Calculations on the reaction Ti(C6H6)2(g) + AlH3(N(CH3)3)(g) → TiAl(s) + 11/6 C6H6(g) + N(CH3)3(g) + CH4(g) with optB88-vdW//rev-vdW-DF2 (remark: this method missed its lab check, putting depositions too far uphill) yield an electronic reaction energy of -1.62 eV, a reaction free energy with each gas at 1 bar (200 °C) of -2.59 eV, a reaction free energy with each gas at 1 bar (300 °C) of -2.83 eV and a reaction free energy with each gas at 1 bar (400 °C) of -3.07 eV.
With DLPNO-CCSD(T)/CBS//B3LYP-D4 plus ωB97M-V/SMD solvation, we obtain for HF-induced Si–C bond rupture in Si(OH)₃-CH₂SiH₃ (a molecular model of SiC or SiCO) in aqueous media (1 further explicit water, etchant at 1 mol/L, an alternative to the lowest path found, direct path with no adduct) (remark: this method missed its lab check) a Gibbs energy barrier at 25 °C (largest rise from the reactants or any minimum reached first) of 189.0 kJ/mol.
Calculations on a two-atom system of uncharged Ba and La in free space (lowest-lying state found, classical elastic scattering, repulsive part of the interaction, Ba initially at rest, vs. La lab kinetic energy) with scalar-relativistic r²SCAN (remark: not checked against measurements) yield a nuclear stopping cross section (at 201 eV) of 672 eV Å², a nuclear stopping cross section (at 603 eV) of 1230 eV Å², a nuclear stopping cross section (at 2011 eV) of 2180 eV Å² and a nuclear stopping cross section (at 6034 eV) of 3470 eV Å².
Calculations on butanoic acid adsorbed on amorphous Al₂O₃ with 7.2 OH per 100 Å² of surface (supercell area of 1.11 nm²) with optB88-vdW//r²SCAN+rVV10 (remark: not checked against measurements; one patch of a glass that a learned potential made; the slab has a lower form) yield a molecular adsorption energy (negative if bound) of -1.56 eV.